First-principles data

With LAK on r²SCAN geometries, we obtain for an In atom (bonded to 6 O; 3.87 Å from the defect) at an O vacancy with one H 2.3 Å away (charge -1; as H on metal; the missing O was bonded to 2 In and 1 Ga; the metals nearest to the vacant site are Ga at 1.4 Å, In at 1.8 Å, In at 2.2 Å, Ga at 3.3 Å and Zn at 3.5 Å) in amorphous InGaZnO4 (cooled at 3 K/ps) (remark: such values missed their lab check, which had only other elements; a learned potential made the glass; metals trap two of the electrons, and in HSE06 such forms are almost never as stable as charge +1) a nuclear quadrupole interaction constant C_Q(¹¹⁵In) of 122 MHz.

With LAK on r²SCAN geometries, we obtain for an O atom (bonded to 2 Ga and 2 Zn; 2.55 Å from the defect) at an O vacancy holding two H (charge 0; as two H on metals; the missing O was bonded to 2 Ga and 1 Zn; nearest metals Ga at 1.8 Å, Ga at 1.9 Å, Zn at 2.5 Å, Ga at 2.6 Å and Zn at 3.2 Å) in amorphous InGaZnO_x (In/Ga/Zn molar ratio 1/3/6) (remark: such values missed their lab check; a learned potential made the glass) a nuclear quadrupole coupling constant C_Q of ¹⁷O of 2.13 MHz.

Calculations on the reaction Si-O + CH3OH → Si-OCH3 + H-O of one molecule with one Si-O bond in Si<sub>30</sub>C<sub>10</sub>O<sub>55</sub>H<sub>30</sub> model of organosilicate glass (SiCOH) with a methyl-to-silicon ratio of 1:3 (r(Si–O) = 1.63 Å, θ(Si–O–Si) = 151°, one bond selected for low E<sub>product</sub>, attacked Si CN = 3 (O) + 1 (C), leaving O CN = 2 (Si)) with r²SCAN on r²SCAN+rVV10 geometries (remark: the same calculation in r2SCAN+rVV10 missed its lab check on reaction energies; the glass is a bond-switching model) yield an overall reaction energy from the free gas molecule and guest-free glass to the product (negative if downhill) of -0.55 eV.

With HSE06 on r²SCAN geometries, we obtain for an O atom (bonded to 3 Ga at 1.88 to 1.95 Å) in amorphous In-Ga oxide (In:Ga = 1:2) (defect-free, quenched sample 3) (remark: such values missed their lab check; a learned potential made the glass) a nuclear quadrupole coupling constant C_Q of ¹⁷O of 6.43 MHz.

Calculations on gaseous TiMe4 (name: tetramethyltitanium) with binary-encounter-Bethe (BEB) theory on G0W0 levels//ωB97X-D3(BJ) (remark: not checked against measurements) yield a total electron-impact ionization cross section at 70 eV of 18.0 Å², a total electron-impact ionization cross section at 100 eV of 17.3 Å², a total electron-impact ionization cross section at 200 eV of 13.6 Å², a total electron-impact ionization cross section at 500 eV of 7.89 Å² and a total electron-impact ionization cross section at 1000 eV of 4.77 Å².

With r²SCAN, we obtain for cubic BN (F-43m) with Be on 3.12% of the B sites (2.7×10²¹ cm⁻³) (periodic array of neutral dopants, at the undoped r2SCAN lattice, site symmetry -43m) (remark: not checked against measurements) a mean nearest-neighbour distance of beryllium of 1.648 Å, a Be off-centering distance of 0.00 Å and an average first-shell distance around the replaced atom in the undoped lattice of 1.563 Å.

Calculations on C on O's site next to Zr on Al's site in α-Al2O3 [R-3c] (charge 0, spin 1/2, about C1 symmetry, nucleus: Zr with 5 O at 2.00 to 2.18 Å and 1 C at 2.04 Å, part of the defect, 2.04 Å from the atom with the most spin) with r²SCAN on HSE06 geometries yield a quadrupole interaction constant eQV_zz/h for zirconium-91 of 19.4 MHz and a net spin within the atom's Voronoi cell of 0.080 electrons.

Calculations on the etch step (*N)2(*NH)SiF + HCl(g) → (*N)(*NH)SiClF + *NH (HCl breaking the Si-N back bond (to *N)) on β-phase Si<sub>3</sub>N<sub>4</sub> (0001) surface functionalized with fluorine at 6.0 atoms/nm² and NH at 6.0 groups/nm² (1.50 nm² slab model) with HSE06-D3(BJ)//r²SCAN+rVV10 with a CCSD(T) cluster correction (remark: r2SCAN+rVV10 missed its lab check on barriers; a higher saddle may lie on the way; the saddle covers only a later part of the step; the saddle covers only part of the step) yield a back-reaction barrier of 0.10 eV.

With HSE06 on r²SCAN geometries, we obtain for an O atom (bonded to 1 In and 2 Ga; 3.64 Å from the defect) at an O vacancy (charge +2; the missing O was bonded to 3 In and 1 Ga; nearest metals In at 2.0 Å, In at 2.1 Å, Ga at 2.3 Å, In at 2.5 Å and Ga at 3.3 Å) in amorphous In-Ga oxide (In:Ga = 1:1) (remark: such values missed their lab check; a learned potential made the glass) a nuclear quadrupole coupling constant C_Q of ¹⁷O of 6.12 MHz.

Calculations on a defect pair of a substitutional Mg impurity and the vacancy in C [Fd-3m] (charge -3, spin 1/2, about Ci symmetry, nucleus: C with 4 C at 1.53 to 1.55 Å, 4.45 Å from the atom with the most spin, mean of 2 alike) with PBEsol on HSE06 geometries (remark: not a gapped ground state in this method) yield a carbon-13 contact hyperfine coupling of 8.03 MHz, a ¹³C anisotropic hyperfine parameter b (A∥ = a + 2b) of 1.19 MHz and a net spin within the atom's Voronoi cell of 0.009 electrons.

With HSE, we obtain for oxygen interstitial close to the amorphous Al<sub>2</sub>O<sub>3</sub>/amorphous InGa<sub>3</sub>Zn<sub>2</sub>O<sub>8</sub> interface (0.2 Å into amorphous Al<sub>2</sub>O<sub>3</sub> from interface 1, bonded to 1 Ga + 1 O at charge +1 and to 2 Ga + 1 Zn at charge -2) (remark: one site in one model; this method missed its lab check) a thermodynamic transition level ε(+1/0) relative to the valence band maximum of amorphous InGa<sub>3</sub>Zn<sub>2</sub>O<sub>8</sub> of 1.75 eV, an E<sub>C</sub> − E<sub>t</sub> (+1/0, a-InGa<sub>3</sub>Zn<sub>2</sub>O<sub>8</sub>) of 1.12 eV, a thermodynamic transition level ε(+1/0) relative to the valence band maximum of amorphous Al<sub>2</sub>O<sub>3</sub> of 1.48 eV and an E<sub>C</sub> − E<sub>t</sub> (+1/0, a-Al<sub>2</sub>O<sub>3</sub>) of 3.96 eV.

With rev-vdW-DF2, we obtain for an ordered monolayer of the alcohol C10H5F17O (R-OH → RO* + H*, R = 1H,1H,2H,2H-perfluorodecyl, H* on a surface anion) on bare hexagonal La<sub>2</sub>O<sub>3</sub>(0001) (packing density 2.49 molecules/nm², 1 per supercell) (remark: includes a rearrangement of the surface) a number of gauche dihedrals in the tail chains of 1 per cell, an average number of bonds to the surface of 5 per molecule, a mean O_ads–La_surf bond length of 2.76 Å and a mean F_ads–La_surf bond length of 3.09 Å.

With HSE06 on r²SCAN geometries, we obtain for an O atom (bonded to 4 In; 3.15 Å from the defect) at interstitial H (charge -1; as H on metal; nearest metals In at 1.8 Å, In at 2.3 Å, In at 2.4 Å, In at 3.6 Å and In at 3.7 Å) in amorphous In-Zn oxide (In:Zn = 5:1) (remark: such values missed their lab check; a learned potential made the glass; usually not the lowest form at this charge; includes a lasting rearrangement of the glass) a nuclear quadrupole coupling constant C_Q of ¹⁷O of 1.15 MHz.

With BEEF-vdW on rev-vdW-DF2 geometries, we obtain for an ordered monolayer of the phosphonic acid C6H2F5O3P (R-PO(OH)2 → RPO3H* + ½ H2, R = pentafluorophenyl) on adsorbate-free RuAl(110) (packing density 2.66 molecules/nm², 1 per supercell) (remark: this kind of calculation missed its lab check; r2SCAN+rVV10's magnetism here may be an artefact; such changes were mostly too negative) a work function change upon coating of 0.21 eV.

Calculations on gaseous Zn(NMe2) (name: (dimethylamido)zinc) with binary-encounter-Bethe (BEB) theory on G0W0 levels//ωB97X-D3(BJ) (remark: not checked against measurements) yield a Maxwellian-averaged ionization rate coefficient at an electron temperature of 2 eV of 7.3e-16 m³/s, a Maxwellian-averaged ionization rate coefficient at an electron temperature of 3 eV of 4.1e-15 m³/s, a Maxwellian-averaged ionization rate coefficient at an electron temperature of 5 eV of 2e-14 m³/s and a Maxwellian-averaged ionization rate coefficient at an electron temperature of 10 eV of 9e-14 m³/s.

With harmonic transition-state theory on optB88-vdW//rev-vdW-DF2, we obtain for the reaction AlCl3* → AlCl2* + Cl* on Al-terminated D023-ZrAl3(110) (remark: the same calculation in rev-vdW-DF2 missed its lab check on barriers) a log10 k<sub>f</sub>(200 °C) in s⁻¹ of 11.1, a log10 k<sub>f</sub>(300 °C) in s⁻¹ of 11.4, a log10 k<sub>f</sub>(400 °C) in s⁻¹ of 11.6, a log10 k<sub>b</sub> (s⁻¹ per site, unit coverages) at 300 °C of 11.1 and a base-10 logarithm of the reactive sticking coefficient at 300 °C of 0.0.

Calculations on an O vacancy near the interface of HfO2/SiO2 on Si(001) (model 2) (d = 0.6 Å into a-SiO<sub>2</sub> from the second SiO<sub>2</sub>–HfO<sub>2</sub> interface (#3), site coordinated by 1 Hf and 1 Si) with HSE (remark: one site in one model; a nearby site is lower; a lower state of another sort isn't counted; this method missed its lab check) yield a U_eff (q = +1) of -0.03 eV.

Calculations on the gas-phase addition Mo((CH3)3CN)2Cl2 + HI → Mo((CH3)3CNH)((CH3)3CN)Cl2I with ωB97M-V//ωB97X-D3(BJ) yield a κ<sub>Eck</sub> at 100 °C for the highest-lying TS of 1.4, a κ<sub>Eck</sub> at 200 °C for the highest-lying TS of 1.2, a κ<sub>Eck</sub> at 300 °C for the highest-lying TS of 1.2 and a κ<sub>Eck</sub> at 400 °C for the highest-lying TS of 1.1.

With LAK on r²SCAN geometries, we obtain for Sn-substituted InAlP<sub>2</sub> (P-4m2, 3.12% of In atoms replaced, dopant density 3.4×10²⁰ cm⁻³) (ordered alloy phase, periodic dopants in the neutral charge state, undoped r2SCAN lattice vectors, spin-orbit effects omitted) (remark: not checked against measurements; its carriers are neither clearly free nor bound) a total spin moment per impurity of 0.67 μ_B, a site-projected magnetic moment of Sn of 0.11 μ_B and a spin magnetic moment on the atoms coordinating Sn of 0.18 μ_B.

Calculations on C diffusion along the Σ5 (001) twist grain boundary in fcc Cu with r²SCAN (remark: this method missed its lab check; may depend on the cell's width) yield an E<sub>m</sub> of interstitial C along [-130] of 0.69 eV.

Calculations on an O atom (neighbours Ga at 1.98 Å (which has 5 O), Zn at 2.02 Å (6 O), In at 2.22 Å (5 O), In at 2.30 Å (6 O)) in amorphous In-Ga-Zn oxide (In:Ga:Zn = 2:1:3) (defect-free, quenched sample 3, 1 eV broadening, energy scale calibrated to ZnO's measured peak) with r²SCAN with a full core hole (remark: such values missed their lab check; a learned potential made the glass) yield an O K-edge onset energy (σ = 0.25 Mb) of 531.69 eV, a center of mass of the O K-edge XAS spectrum between 528 and 548 eV of 538.50 eV, an O K-edge XAS peak position (1st of 3 peaks) of 533.1 eV, an energy position of oxygen K-edge XANES peak 2 of 3 of 535.3 eV and an E<sub>peak</sub> (O K-edge absorption, peak 3 of 3) of 539.3 eV.

With r²SCAN+rVV10, we obtain for the reaction Hf* + 4 F* + 2 C2H6(g) → Hf vacancy + HfF2(C2H5)2(g) + 2 HF(g) at a top Hf atom (originally bonded to 6 F; already out on the surface, 6.3 Å from its lattice site) on F-covered monoclinic HfO<sub>2</sub>(-111), 18.3 F atoms/nm² (reconstructed surface, 1.31 nm² cell) (remark: this method missed its lab check on which materials etch; the surface has many rebuilt forms, and lower ones may exist; the surface is metastable, as it has a lower form) a net reaction energy per atom removed of 7.45 eV.

Calculations on a defect pair of a substitutional N impurity at the S site and a substitutional Re impurity at the Mo site in molybdenite (MoS<sub>2</sub>) [P6<sub>3</sub>/mmc] (2H polytype, at the measured lattice, charge 0, Cs symmetry, local vibrational mode: the 4th highest of 4, mostly of atoms other than the defect's N, in a phonon gap) with r²SCAN (remark: its lab check passed, but had no case like this) yield an ω<sub>harm</sub> of 248 cm⁻¹.

With HSE06 on r²SCAN geometries, we obtain for a Ga atom (bonded to 5 O; 3.47 Å from the defect) at an O vacancy (charge +2; the missing O was bonded to 4 Zn; nearest metals Zn at 2.4 Å, Zn at 2.5 Å, Zn at 2.7 Å, Zn at 2.8 Å and Zn at 3.2 Å) in amorphous Ga-Zn mixed oxide with a molar Ga-to-Zn ratio of 1:2 (remark: such values missed their lab check; a learned potential made the glass; the sign means little, as η is near 1) a ⁷¹Ga quadrupole coupling C_Q (eQV_zz/h) of 19.0 MHz.

Calculations on Ru(hfac)(ads) + H(ads) → Ru(ads) + Hhfac(ads) on Ru(0001) (Hhfac: hexafluoroacetylacetone (enol), hfac: hexafluoroacetylacetonate) with harmonic transition-state theory on r²SCAN+rVV10//rev-vdW-DF2 (remark: the same calculation in rev-vdW-DF2 missed its lab check on barriers; the barrier may be far too high, as the path may not begin at the reactant's lowest pose; an earlier saddle may be higher) yield a log10 of the forward rate coefficient in s⁻¹ per surface site at 200 °C, for unit coverages of the reactants of -3.3, a log10 of the forward rate coefficient in s⁻¹ per surface site at 300 °C, for unit coverages of the reactants of -0.3, a log10 of the forward rate coefficient in s⁻¹ per surface site at 400 °C, for unit coverages of the reactants of 1.8 and a log10 k<sub>b</sub> (s⁻¹ per site, unit coverages) at 300 °C of 4.7.

Calculations on Rh diffusion by exchange with a vacancy in Ru<sub>2</sub>Al<sub>3</sub> [I4/mmm] (starting from Rh_Al + V_Al, lowest-energy pair with Rh moved to the Ru site) with r²SCAN yield a Bader charge on Rh at the saddle point of -1.58 e, a local magnetic moment on Rh in the transition state of 0 μ_B, a defect relaxation volume in the saddle-point configuration of -5.5 Å³, a minimum Rh-Al distance at the transition state of 2.47 Å and a minimum Rh-Ru distance at the transition state of 2.61 Å.

Calculations on the first intermediate in the aqueous cleavage of the Sc-O bond of Sc(OH)2(H2O)-OSi(OH)3 (a cluster model of a silicate of Sc) by HF with H3O⁺ (3 further explicit waters, etchant at 1 mol/L, its parts already together, a path on which the metal first binds the new group; at this point: with the bond whole and a new group other than water on the metal) with B3LYP-D4/C-PCM yield a Sc–O distance to the leaving group of 1.971 Å, a length of the new Sc-F bond of 1.925 Å and a ∠(new bond, bond to LG) of 101 °.

Calculations on Be at an Ni site in a-Ni<sub>60</sub>Nb<sub>40</sub> (averaged over the different sites) with r²SCAN (remark: not checked against measurements; a learned potential made the glass; only 2 sites gave a value; sites were chosen for an easy hop of the host's atom) yield a jump barrier into an adjacent nickel vacancy of 0.17 eV.

Calculations on a single Ir atom adsorbed at the B step edge (triangular microfacet) of Au(111) with transition-state theory on r²SCAN+rVV10 (remark: this method missed its lab check on barriers; the adatom is metastable, as it's lower once it enters or rearranges the surface; functionals disagree on its spin) yield a per-path rate constant for adatom hopping on the terrace at 25 °C of 7.1e+09 s⁻¹, a per-path rate constant for adatom hopping on the terrace at 100 °C of 2.2e+10 s⁻¹ and a per-path rate constant for adatom hopping on the terrace at 250 °C of 8.1e+10 s⁻¹.

Calculations on the reaction H2S(g) → SH* + H* (dissociative adsorption; SH goes to the In atom and H to the P atom) at two bonded surface atoms (bare In and bare P) on clean InP(111)A-2×2 (1.80 nm² cell) with r²SCAN+rVV10 yield a d(S–In) at the TS (bond formed) of 2.66 Å, a d(H–P) at the TS (bond formed) of 1.65 Å, a transition-state interatomic distance of the S–H bond broken in the reaction of 1.77 Å and a minimum possible magnitude of the imaginary frequency at the saddle point of 738 cm⁻¹.

Calculations on an O atom (neighbours Ga at 1.84 Å (which has 4 O), Ga at 1.85 Å (4 O), Ga at 1.92 Å (5 O); 3.8 Å from the defect) at interstitial H (charge -1; as H on metal; nearest metals Ga at 1.6 Å, Ga at 2.6 Å, Ga at 2.7 Å, Ga at 2.8 Å and Zn at 2.9 Å) in amorphous Ga-Zn mixed oxide with a molar Ga-to-Zn ratio of 5:1 with r²SCAN (remark: such values missed their lab check; a learned potential made the glass; usually not the lowest form at this charge) yield a nuclear quadrupole coupling constant C_Q of ¹⁷O of 6.25 MHz and an asymmetry parameter η of the electric field gradient tensor of 0.52.

Calculations on Zn on In's site in bixbyite In2O3 [Ia-3] (on the In site with 6 O neighbours at a mean 2.19 Å, net spin 1 μB at charge 0 and 0 μB at charge -1, in a metastable form at charge 0) with r²SCAN (remark: the same atoms are lower as another defect; the host also self-traps holes; such energies were too low in their lab check) yield a vertical photoionization energy for hole emission from charge state 0 of 1.03 eV.